Computed values

AM05 gives LiAlSnPbO6 [R3] (remark: doubtful) a hole conductivity effective mass (directional harmonic mean) of 2.023 m_e.
MS1 predicts that BaRaPd2O6 [P3m1] (remark: doubtful) has a hole conductivity effective mass (directional harmonic mean) of 2.110 m_e.
mTASK predicts that Hf2Pt2TlSb [I-42d] has a hole conductivity effective mass (directional harmonic mean) of 0.282 m_e.
optPBE-vdW gives La2YF3Br6 [C2/m] (remark: doubtful) a hole conductivity effective mass (directional harmonic mean) of 1.781 m_e.
r2SCAN meta-GGA gives PbCd2Se3 [P3m1] a hole conductivity effective mass (directional harmonic mean) of 0.997 m_e.
r2SCAN meta-GGA gives Sr2HfSe4 [I4/mmm] a hole conductivity effective mass (directional harmonic mean) of 0.668 m_e.
DFT (PBEsol) gives Ba4BiSbO8 [Cmmm] a hole conductivity effective mass (directional harmonic mean) of 0.998 m_e.
DFT (PBEsol) predicts that BaSrTlTaO6 [F-43m] (remark: doubtful) has a hole conductivity effective mass (directional harmonic mean) of 0.613 m_e.
rVV10 gives ordered In0.5Al0.5Te [Cm] a hole conductivity effective mass (directional harmonic mean) of 0.397 m_e, an isotropic shear modulus μ (Hill approximation) of 11.09 GPa, a Young's modulus (Voigt–Reuss–Hill average) of 28.29 GPa and a Poisson's ratio from the Hill-averaged bulk and shear moduli of 0.276.
DFT (PBEsol) predicts that Mg3CdZn4Se8 [P3m1] has a hole conductivity effective mass (directional harmonic mean) of 0.395 m_e, an isotropic shear modulus μ (Hill approximation) of 19.83 GPa, a Young's modulus (Voigt–Reuss–Hill average) of 53.14 GPa, a stiffness matrix element C11 of 83.45 GPa and a stiffness matrix element C12 of 43.45 GPa.
r2SCAN meta-GGA gives SrGa2P2 [P63/mmc] a hole conductivity effective mass (directional harmonic mean) of 0.154 m_e, an isotropic shear modulus μ (Hill approximation) of 50.35 GPa, a Young's modulus (Voigt–Reuss–Hill average) of 121.1 GPa, a stiffness matrix element C11 of 135.3 GPa and a stiffness matrix element C12 of 37.30 GPa.
DFT-LDA gives NaGeP [R3m] a hole conductivity effective mass (directional harmonic mean) of 0.416 m_e, an isotropic shear modulus μ (Hill approximation) of 28.86 GPa, a Young's modulus (Voigt–Reuss–Hill average) of 71.19 GPa, a stiffness matrix element C11 of 113.0 GPa and a stiffness matrix element C12 of 22.99 GPa.
DFT-LDA gives Rb3ClBr2 [P-3m1] a hole conductivity effective mass (directional harmonic mean) of 1.755 m_e.
r2SCAN meta-GGA predicts that ScPO4 [Cmmm] has a hole conductivity effective mass (directional harmonic mean) of 1.918 m_e.
TASK predicts that Mg3ZnSTe3 [R3m] has a hole conductivity effective mass (directional harmonic mean) of 0.446 m_e.
r2SCAN meta-GGA gives ScNbO4 [I4_1/a] a hole conductivity effective mass (directional harmonic mean) of 1.855 m_e and a frequency of the highest optical mode at Γ in the computed cell of 792.3 1/cm.
TM gives SnPbCl4 [P-1] a hole conductivity effective mass (directional harmonic mean) of 2.278 m_e.
DFT-LDA gives ordered Al0.5Ga0.5Se [Cm] a hole conductivity effective mass (directional harmonic mean) of 0.632 m_e.
r2SCAN meta-GGA predicts that BaZnMgTe3 [Cmcm] has a hole conductivity effective mass (directional harmonic mean) of 0.376 m_e.
GLLB-SC predicts that Hg3Ga3Te2SeI3 [P31m] has a hole conductivity effective mass (directional harmonic mean) of 0.354 m_e.
PBEsol+D3(BJ) gives Zn2Ge2PAs3 [C2] a hole conductivity effective mass (directional harmonic mean) of 0.108 m_e.
OFR2 predicts that PbPo [F-43m] (remark: doubtful: the gap is so narrow that the bands may be inverted) has a hole conductivity effective mass (directional harmonic mean) of 0.344 m_e.
DFT (PBEsol) gives CsRbTlInO4 [P2/m] (remark: doubtful) a hole conductivity effective mass (directional harmonic mean) of 1.191 m_e.
r²SCAN+SOC gives Pb2HgSSe2 [P3m1] a hole conductivity effective mass (directional harmonic mean) of 0.232 m_e.